Simulation summary

Crystal; System; Method; Remark; Quadrupole coupling C_Q of ¹⁷O [MHz]
amorphous InGaZnO4 (cooled at 3 K/ps); O atom (bonded to 2 In, 1 Ga and 1 Zn at 2.04 to 2.19 Å), defect-free, quenched sample 5; HSE06 on r2SCAN geometries; "such values missed their lab check; a learned potential made the glass; the sign means little, as η is near 1"; -2.79